Relaxed structures from a DFT study of a recoiling N atom in BN (F-43m); bonded to 4 B, 184-atom cell at 0 K, 54° from pointing at a bonded neighbour, on a line that passes 0.9 Å from the N atom 2.4 Å ahead

They can include metastable forms, forms that only their symmetry keeps from distorting, and reference structures, such as a clean host or a free molecule. Many lattices were held, and may come from another functional. Learned potentials proposed many of the starting structures, and made any amorphous part.

A supercell after a recoil (92 B and 92 N atoms), relaxed in r2SCAN:
184
Lattice="-9.0221 3.6089 5.4133 1.8044 1.8044 10.8266 0 10.8266 3.6089" pbc="T T T"
B -0.01 1.914 1.864
N -0.822 0.948 2.753
N -2.652 2.749 2.788
N -0.886 4.581 2.784
B -1.746 1.852 3.685
B -3.564 3.648 3.695
B 0.003 3.698 3.68
B -1.772 5.464 3.691
B 0.052 7.255 3.69
N -4.462 2.746 4.594
N -0.854 2.752 4.585
N -2.668 4.55 4.596
N -6.298 4.557 4.611
N -4.463 6.358 4.588
N -0.857 6.355 4.591
N -2.644 8.161 4.592
N -0.824 9.987 4.592
B -7.194 5.516 5.432
B -5.369 7.298 5.449
B 0.064 1.837 5.477
B -5.378 3.646 5.508
B -1.761 3.644 5.495
B -8.986 3.684 5.47
B -3.575 5.444 5.503
B 0.045 5.455 5.492
B -1.756 7.253 5.494
B -3.545 9.063 5.492
B 0.055 9.052 5.492
B -1.737 10.87 5.487
N -6.302 6.452 6.302
N -2.653 2.738 6.394
N 0.957 2.741 6.385
N -0.856 4.546 6.392
N -4.502 4.552 6.413
N -2.664 6.347 6.395
N -4.457 8.165 6.386
N -0.853 8.15 6.392
N -6.258 9.956 6.397
N -2.64 9.966 6.392
N -4.446 11.765 6.403
B -5.425 5.588 7.199
B -3.563 3.619 7.327
B 0.048 3.642 7.288
B -1.763 5.443 7.295
B 0.048 7.248 7.296
B -7.201 7.311 7.268
B -3.56 7.257 7.293
B -8.987 9.077 7.294
B -5.358 9.062 7.293
B -1.745 9.06 7.292
B -7.162 10.861 7.294
B -3.544 10.864 7.297
B 0.077 10.866 7.276
B -5.359 12.667 7.301
N -6.543 4.977 7.934
N -0.848 2.738 8.193
N -2.662 4.538 8.2
N 0.946 4.548 8.188
N -0.858 6.347 8.194
N -4.478 6.365 8.184
N -8.163 6.454 8.169
N 0.953 8.135 8.21
N -6.273 8.168 8.191
N -2.653 8.157 8.193
N -8.073 9.965 8.197
N -4.451 9.958 8.194
N -0.839 9.963 8.189
N -6.262 11.757 8.191
N -2.64 11.766 8.192
N -6.032 3.845 8.361
B -1.753 3.635 9.102
B -3.573 5.431 9.09
B 0.041 5.447 9.093
B -7.267 5.587 9.052
B -5.369 7.263 9.094
B -1.758 7.25 9.094
B -7.172 9.066 9.099
B -3.552 9.055 9.096
B 0.056 9.056 9.098
B -5.354 10.854 9.095
B -1.739 10.86 9.092
B -7.164 12.657 9.092
B -3.55 12.665 9.1
B -5.172 3.423 9.286
N 0.952 2.755 9.996
N -4.418 4.517 10.043
N -0.857 4.547 9.997
N -8.043 4.552 9.964
N -2.665 6.347 9.994
N -6.277 6.369 9.989
N 0.942 6.351 9.999
N -8.08 8.17 10.001
N -4.46 8.159 9.998
N -0.852 8.153 9.997
N -6.261 9.96 10.001
N -2.641 9.95 9.995
N 0.96 9.958 9.999
N -4.435 11.739 9.996
N -8.066 11.76 10.001
N -0.835 11.761 9.991
N -6.252 13.515 9.967
B -3.522 3.631 10.939
B 0.041 3.652 10.896
B -5.368 5.433 10.892
B -1.762 5.449 10.901
B -7.168 7.262 10.901
B -3.562 7.251 10.898
B 0.043 7.257 10.901
B -5.358 9.058 10.902
B -1.746 9.051 10.899
B -3.531 10.841 10.902
B -7.161 10.861 10.906
B 0.063 10.857 10.897
B -5.305 12.617 10.919
B -1.738 12.654 10.9
B -6.962 14.233 11.091
N -0.838 2.745 11.811
N -6.256 4.541 11.803
N -2.64 4.545 11.824
N 0.933 4.566 11.788
N -4.464 6.349 11.8
N -0.863 6.358 11.803
N -6.265 8.16 11.804
N -2.655 8.153 11.803
N 0.947 8.162 11.806
N -0.833 9.947 11.803
N -8.07 9.962 11.806
N -4.448 9.951 11.806
N -6.247 11.748 11.817
N -2.599 11.714 11.808
N 0.959 11.765 11.804
N -8.084 13.524 11.817
N -4.32 13.426 11.85
B -1.742 3.646 12.718
B -7.162 5.448 12.701
B -3.56 5.45 12.713
B 0.029 5.472 12.708
B -5.364 7.253 12.702
B -1.762 7.26 12.71
B -7.169 9.06 12.704
B -3.55 9.053 12.707
B 0.055 9.058 12.708
B -1.722 10.837 12.706
B -5.344 10.851 12.716
B -3.476 12.586 12.723
B 0.052 12.663 12.703
B -7.144 12.623 12.757
N -4.459 4.551 13.618
N -6.267 6.355 13.606
N -2.664 6.354 13.617
N -4.461 8.156 13.609
N -0.857 8.163 13.612
N -2.639 9.949 13.612
N -6.265 9.958 13.609
N 0.961 9.964 13.614
N -4.428 11.727 13.63
N -0.831 11.758 13.614
N -2.622 13.547 13.629
N -6.217 13.44 13.739
B -5.368 5.456 14.517
B -7.178 7.262 14.497
B -3.562 7.264 14.518
B -5.361 9.07 14.497
B -1.747 9.06 14.513
B -7.167 10.85 14.524
B -3.541 10.854 14.512
B 0.067 10.868 14.512
B -1.733 12.661 14.523
B -7.131 14.45 14.51
B -5.341 12.595 14.583
N -6.287 8.171 15.395
N -4.457 9.977 15.394
N -2.638 11.761 15.422
N -4.436 13.551 15.445
N -6.261 11.729 15.453
B -7.185 9.074 16.306
B -5.365 10.859 16.326
B -7.165 12.664 16.323
B -3.54 12.662 16.331
B -5.353 14.467 16.323
N -6.286 9.983 17.212
N -6.261 13.572 17.225
B -7.167 14.478 18.125
N -6.262 15.399 19.038
